| Compound | Space group | Case | Method | Remark | Surface energy [J/m²] |
|---|---|---|---|---|---|
| Pr$_{3}$CoC$_{4}$(20-1) surface | C2/m | treated as non-magnetic | DFT-r2SCAN | - | 1.34 |
| BaNd$_{2}$S$_{4}$(001) surface | Pnma | - | r²SCAN+rVV10 | - | 0.69 |
| BaRuGa3 | Pm-3m | (100) surface | DFT-r2SCAN | - | 0.91 |
| Sm$_{2}$Pd$_{5}$Cu$_{5}$(101) surface | Cmmm | - | DFT-r2SCAN | - | 1.42 |
| Zr$_{3}$Te(110) surface | I-4 | - | DFT-r2SCAN | - | 1.31 |
| NiOsSb6 | C2/m | (110) surface, no spin | r²SCAN+rVV10 | - | 1.14 |
| Hf2GeN | P63/mmc | (10-10) surface | DFT-PBEsol | - | 1.64 |
| Sc$_{3}$Te$_{2}$S$_{2}$(31-1) surface | C2/m | - | DFT-r2SCAN | - | 0.37 |
| LaMg$_{6}$Zn$_{4}$(20-21) surface | P-6m2 | - | DFT-r2SCAN | - | 0.97 |
| Mg$_{8}$Hg$_{3}$PdS$_{12}$(1-11) surface | P1 | - | DFT-r2SCAN | perhaps lowered by a distortion | 0.63 |
| Zr3BiO | Cmcm | (131) surface | DFT-r2SCAN | perhaps lowered by a distortion | 0.94 |
| CsCl-type LiPd | Pm-3m | (310) surface | DFT-r2SCAN | - | 1.21 |
| Pb7In16SnO40 | Fmm2 | (100) surface | DFT-r2SCAN | - | 0.82 |
| AgHg$_{2}$BS$_{4}$(211) surface | I-4 | - | r²SCAN+rVV10 | - | 0.44 |
| Ni$_{3}$RhSi$_{4}$(011) surface | Pm | treated as non-magnetic | DFT-r2SCAN | - | 1.68 |
| Th5Ge3 | P63/mcm | (0001) surface | r²SCAN+rVV10 | - | 1.42 |
| TiCo$_{4}$Be$_{3}$(001) surface | P4/mmm | treated as non-magnetic | DFT-r2SCAN | - | 2.89 |
| Ti$_{3}$Zn$_{3}$O(111) surface | Fd-3m | - | DFT-PBEsol | - | 1.88 |
| Hg$_{3}$BeS$_{4}$(114) surface | I-42m | - | r²SCAN+rVV10 | - | 0.51 |
| TlMgF$_{3}$(10-12) surface | P6$_{3}$/mmc | - | DFT-r2SCAN | - | 0.58 |
| Ga$_{2}$AlN$_{3}$(100) surface | Cmc2$_{1}$ | - | r²SCAN+rVV10 | - | 2.21 |
| YInN$_{2}$(320) surface | Pna2$_{1}$ | - | DFT-r2SCAN | - | 1.41 |
| KLaTe4 | P4/nbm | (111) surface | DFT-r2SCAN | - | 0.37 |
| K$_{2}$RuO$_{4}$(100) surface | Pnma | - | DFT-r2SCAN | perhaps lowered by a distortion | 0.31 |
| SrTiO$_{3}$(11-20) surface | R-3 | - | DFT-r2SCAN | - | 0.66 |
| LiGaSe$_{2}$(010) surface | Pna2$_{1}$ | - | r²SCAN+rVV10 | - | 0.51 |
| Hf4N | Pm-3m | (211) surface | DFT-r2SCAN | - | 2.19 |
| Hg$_{2}$Sb$_{2}$O$_{7}$ pyrochlore(111) surface | - | - | r²SCAN+rVV10 | may be polar | 1.64 |
| Hf$_{2}$TiO$_{6}$(110) surface | P4$_{2}$/mnm | - | r²SCAN+rVV10 | - | 1.16 |
| Zn$_{3}$Ga$_{2}$Se$_{6}$(20-1) surface | C2 | - | DFT-r2SCAN | - | 0.46 |
| BiMg$_{2}$O$_{4}$(311) surface | Fd-3m | - | DFT-r2SCAN | - | 0.91 |
| FeGa(02-21) surface | R-3m | - | DFT-r2SCAN | - | 1.60 |